Q: What does PET-MAD-S 1.6 (machine-learned potential) give for Sn3Mg2SeTe4 (R3m)?
A: The lowest optical phonon at the zone centre (negative if imaginary) is 33.78 cm⁻¹.

Task: estimate the MACE-MPA-0 (machine-learned potential) result for V2CoGa (Immm) (+3.38% [001]/[010] shear strain) (remark: doubtful: it relaxed to a cell whose proportions differ from the given one's by over 8%).
Answer: energy relative to the unstrained cell 4.002 meV/atom and shear stress 2.951 GPa

Q: What does PBE0 give for Cd3HgSe4 (Pm) (under biaxial strain of -3.6% in the (100) plane, other dimensions fixed)?
A: The computed smallest direct gap is 1.853 eV.

Q: What does DFT-LDA give for Ag2MgCl2Br2 (Cmmm)?
A: The mean electron effective mass is 0.26 electron masses.

Task: estimate the GAM result for RbTlSc2Se4 (P-6m2) (fixed RbTlSc2S4 cell).
Answer: computed band gap 0.99 eV

Task: estimate the r²SCAN result for Pt3Co3Ni4 (P3m1).
Answer: net magnetic moment 0.94 μB per atom

Q: What does GGA-PBEsol give for KFeO6I (P312) (external pressure of 5 GPa)?
A: The volume is 13.3 Å³ per atom.

Q: What does HSE06+D3 give for SbOBr (P4/nmm)?
A: The mean electron effective mass is 0.35 electron masses.